formula	symmetry	system	method	remark	result
ordered Si$_{0.5}$Ge$_{0.5}$	C2/m, monoclinic	(100) biaxial strain, ε = -0.75%	PBEsol	-	hole mass (harmonic mean over directions) 0.129 m_e
ordered SnS$_{1.25}$Se$_{0.75}$	P3m1, trigonal	-	PBE+D3(BJ)	-	hole mass (harmonic mean over directions) 0.603 m_e
Hf$_{2}$AlKO$_{6}$	Amm2, orthorhombic	-	PBEsol	doubtful	hole mass (harmonic mean over directions) 2.164 m_e
In$_{2}$ScYN$_{4}$	R$\bar{3}$m, rhombohedral	-	AM05	-	hole mass (harmonic mean over directions) 0.411 m_e
Zr3Ge3N8	R3	+2% biaxial strain in the (0001) plane, other dimensions held	PBEsol	doubtful	hole mass (harmonic mean over directions) 1.999 m_e
Zn$_{6}$MgO$_{7}$	R3m, rhombohedral	(0001) biaxial strain, ε = +3%	PBEsol+D3(BJ)	-	hole mass (harmonic mean over directions) 0.576 m_e
chalcopyrite CuBSe2	I-42d	-	PBEsol	-	hole mass (harmonic mean over directions) 0.329 m_e
Li8GeO6	P63cm	+4.5% uniaxial strain along [1-100]	r2SCAN	-	hole mass (harmonic mean over directions) 2.344 m_e; energy relative to the unstrained cell 7.047 meV/atom; uniaxial stress, positive in tension 5.281 GPa
Li$_{3}$TlH$_{8}$N$_{4}$	I$\bar{4}$, tetragonal	-	vdW-DF-C09	-	hole mass (harmonic mean over directions) 2.770 m_e
CdMgGe$_{2}$P$_{4}$	I$\bar{4}$, tetragonal	(001) biaxial strain, ε = -2.4%	revTPSS	-	hole mass (harmonic mean over directions) 0.276 m_e
AlIn$_{3}$Cu$_{4}$O$_{8}$	C2/m, monoclinic	(001) biaxial strain, ε = +0.75%	PBEsol	doubtful	hole mass (harmonic mean over directions) 3.334 m_e
Ge$_{2}$ZrHfO$_{6}$	Amm2, orthorhombic	constrained to the Ge$_{2}$ZrTiO$_{6}$ lattice	SCAN	-	hole mass (harmonic mean over directions) 0.761 m_e
ordered W$_{0.5}$Mo$_{0.5}$O$_{3}$	P4cc, tetragonal	(001) biaxial strain, ε = -1%	LDA	doubtful	hole mass (harmonic mean over directions) 1.335 m_e
cubic TiPbO$_{3}$	-	at 4 gigapascals	r2SCAN	-	hole mass (harmonic mean over directions) 0.441 m_e
ordered CdS$_{0.5}$Se$_{0.5}$	Cm, monoclinic	+1.5% shear deformation between [100] and [010]	r2SCAN	-	hole mass (harmonic mean over directions) 0.344 m_e; energy relative to the unstrained cell 0.273 meV/atom; shear stress 0.212 GPa
ordered Si$_{0.25}$Ge$_{0.75}$O$_{2}$	C2, monoclinic	(010) biaxial strain, ε = -2.4%	GLLB-SC	-	hole mass (harmonic mean over directions) 3.476 m_e
orthorhombic ZnGeN$_{2}$	Pna2$_{1}$, orthorhombic	(001) biaxial strain, ε = -1.5%	PBE	-	hole mass (harmonic mean over directions) 0.486 m_e
ordered WSe$_{0.25}$Te$_{1.75}$	Pm, monoclinic	-	rev-vdW-DF2	doubtful	hole mass (harmonic mean over directions) 1.453 m_e
CaZrO2I2	P4mm	at 0.5 GPa	PBEsol	doubtful	hole mass (harmonic mean over directions) 0.678 m_e
GaAlN2	P3m1	+0.8% biaxial strain in the (0001) plane	r2SCAN	-	hole mass (harmonic mean over directions) 0.708 m_e; energy relative to the unstrained cell 1.917 meV/atom; mean in-plane stress, positive in tension 3.689 GPa
TiZrBa$_{2}$O$_{6}$	Fm$\bar{3}$m, cubic	[110] axis strained uniaxially by -1.5%	rev-vdW-DF2	-	hole mass (harmonic mean over directions) 1.147 m_e
Sn$_{2}$Cs$_{2}$Cl$_{3}$Br$_{3}$	P$\bar{4}$m2, tetragonal	-	PBE	-	hole mass (harmonic mean over directions) 0.088 m_e
TeMoO$_{6}$	P4/mbm, tetragonal	at 20 gigapascals	GLLB-SC	doubtful	hole mass (harmonic mean over directions) 2.388 m_e
wurtzite-stannite SnZnAg$_{2}$S$_{4}$	-	-	PBEsol	doubtful: the gap is so narrow that the bands may be inverted	hole mass (harmonic mean over directions) 0.177 m_e